Computed values

Compound & Symmetry & System & Method & Remark & Result \\
\hline
MgInBi intermetallic & F$\bar{4}$3m & neutral interstitial magnesium ($\mathrm{Mg_{i}}$), 24-atom cell & r2SCAN & doubtful: the moment doesn't fit the electron count, so bands are partly filled on this k-mesh & total spin moment per cell 0.590 μ_B; maximum site-projected spin moment 0.023 μ_B \\
Ir$_4$Cu intermetallic & I4/m & (101)-oriented surface, 12.8 Å film & vdW-DF-cx & doubtful: it includes the strain energy of another functional's geometry & E$_{surf}$ 3.72 J/m2 \\
Ca$_3$Mg$_2$Ag intermetallic & P4/mmm & manganese-on-magnesium substitution (MnMg), 1 in 8 & r2SCAN & - & ΔE$_{sub}$ 0.74 eV \\
CeAgCd$_2$ intermetallic & Fm$\bar{3}$m & neutral missing cerium atom (VCe), 32-atom cell, from the pure elements & MACE-MPA-0 (machine-learned potential) & - & E$_f$ 0.18 eV \\
Ta4WRu & P4/mmm & (110) surface, 4.5 Å film & r2SCAN & - & mean nearest-neighbour distance 2.584 angstrom; geometric slab thickness excluding atomic radii 2.160 angstrom; minimum interatomic distance 2.532 angstrom \\
Sc$_6$SiGe$_2$Br$_6$ & C2/m & - & vdW-DF-C09 & doubtful: it includes the strain energy of another functional's geometry & ΔH$_{mix}$ relative to Sc$_2$GeBr$_2$ (R$\bar{3}$m) and Sc$_2$SiBr$_2$ (R$\bar{3}$m) 0.337 meV atom⁻¹ \\
MoNi6Al & P4/mmm & - & r2SCAN & - & unit cell dimension a 3.559 angstrom; c 7.115 angstrom \\
SrCuO$_6$I & P312 & (11$\bar{2}$0)-oriented surface, 5.1 Å film & PBEsol & - & maximum site-projected spin moment 0.000 μ_B \\
Ca$_2$In$_2$Bi$_3$ intermetallic & - & slab cut parallel to the (001) plane, about 10 Å thick ({0001} on the underlying hexagonal axes) & LDA & - & vacuum work function 4.32 eV \\
Mo$_2$Ru$_4$CuAl intermetallic & R$\bar{3}$m & neutral molybdenum on the ruthenium site (MoRu) (8-fold site), 32-atom cell, from the pure elements & PET-OMat-S (machine-learned potential) & - & E$_f$ 0.72 eV \\
K3MnH5 & I4/mcm, no. 140 & Vac_K[0] defect (10-fold site), 36-atom cell, μi = μi(pure element) & r2SCAN & not the ground state & E$_f$ 2.59 eV \\
YAlO3 & - & (010) film, about 11 Å thick (on the ordered crystal's own axes) & r2SCAN & - & electron affinity 2.06 eV \\
CdZn$_2$Se$_3$ (cadmium zinc selenide) & P3m1 & (11$\bar{2}$0)-oriented surface, 4.1 Å film & PBE0@PBE & - & calculated minimum vertical band gap 3.863 eV \\
Sc$_2$PdPt$_8$Bi intermetallic & I4/mmm & far pair & SevenNet-0 (machine-learned potential) & - & pair binding energy (negative = bound) 0.009 eV \\
In2AlP3 & Cm & (010) surface, 6.1 Å film & HSE06 & - & ionization energy 5.80 eV \\
Pb2CdSeTe2 & Imm2 & (010) surface, 9.3 Å film & LDA & - & electron affinity 4.45 eV \\